Within r2SCAN shifted to the HSE06 gap + SOC, Na5Bi(P2O7)2 in P-1 is found to have an onset of direct absorption at 1 per μm of 5.17 eV, a calculated onset above band gap of 0.02 eV, an onset of direct absorption at 10 per μm of 5.31 eV, a direct absorption at 589 nm of 0.00 per μm and an efficiency of an ideal solar cell 0.5 μm thick by direct absorption of 0.0 %. Within r2SCAN + SOC, MnPd3Ga2 in P4/mmm is found to have a magnetic anisotropy constant of -0.22 MJ/m³ and a magnetic anisotropy energy of -0.12 meV per magnetic atom. Mn2PdAu5 in Pbam was studied in r²SCAN, where its states at the Fermi level per eV per atom of its element (Mn 3d) equals 0.20, its states at the Fermi level per eV per atom of its element (Pd 4d) equals 0.33 and its states at the Fermi level per eV per atom of its element (Au 5d) equals 0.13. Hf4O in Cmce was studied in r²SCAN, where its unscreened plasma energy of free electrons equals 3.20 eV, its least unscreened plasma energy over polarisations equals 2.40 eV, its lowest plasmon equals 15.43 eV, its sunlight absorbed by an opaque piece equals 46 %, its daylight through a 10 nm film equals 21 % and its width of hyperbolic range equals 0.00 eV. Hf2TiN in Immm was studied in r²SCAN, where its electrons per atom (filled shells, Hf 5d) equals 2.9, its band centre from the Fermi level (filled shells, Hf 5d) equals -1.95 eV, its electrons per atom (filled shells, Ti 3d) equals 2.7, its band centre from the Fermi level (filled shells, Ti 3d) equals -1.85 eV, its electrons per atom (filled shells, N 2p) equals 4.1 and its band centre from the Fermi level (filled shells, N 2p) equals -5.55 eV. Zr2RhB6 in Pbam was studied in r²SCAN, where its electrons per atom (filled shells, Zr 4d) equals 2.9, its band centre from the Fermi level (filled shells, Zr 4d) equals -4.00 eV, its electrons per atom (filled shells, Rh 4d) equals 8.0, its band centre from the Fermi level (filled shells, Rh 4d) equals -4.29 eV, its electrons per atom (filled shells, B 2p) equals 2.5 and its band centre from the Fermi level (filled shells, B 2p) equals -5.36 eV. Within r2SCAN+rVV10, LiAuBr4 in P21/c is found to have a hole density of states mass of 2.5 m_e, an effective density of valence states at 300 K of 9.8e+19 per cm³ and a distance to the next valence band of 0.00 eV. Within r²SCAN, YTiTaO6 in P-31c is found to have a shear modulus of 79.1 GPa, a Young's modulus of 205 GPa, a Poisson ratio of 0.30, a density of 6.14 g/cm³, a hydrostatic bulk modulus of 160 GPa and a universal anisotropy index of 0.63. (NH4)2CrF6 in P-3m1 was studied in r2SCAN+U+rVV10, where its mean electron mass equals 12.00 m_e. Ca2Rh4AlSi3 in P-4m2 was studied in r²SCAN, where its colour CIELAB (L*) equals 80, its colour CIELAB (a*) equals 4, its colour CIELAB (b*) equals 6 and its colour CIELAB (C*) equals 8. Within r²SCAN, Ag2ZnAl in Pmm2 is found to have a states at the Fermi level per eV per atom of its element (Ag 4d) of 0.041, a states at the Fermi level per eV per atom of its element (Zn 3d) of 0.009 and a states at the Fermi level per eV per atom of its element (Al 3p) of 0.37. Within r²SCAN, Ti2Co4GaGe in R-3m is found to have a plasma frequency of 2.72 eV, a rms Fermi velocity of 3.20 ×10⁵ m/s, a resistivity times mean free path of 23.5 ×10⁻¹⁶ Ω m², a lowest plasma frequency of 2.72 eV, a highest plasma frequency of 2.73 eV and a resistivity times mean free path along best axis of 23.2 ×10⁻¹⁶ Ω m².